When Li4RuSi [P4/nmm] is calculated with r2SCAN, the enthalpy of formation is -0.3 eV atom⁻¹.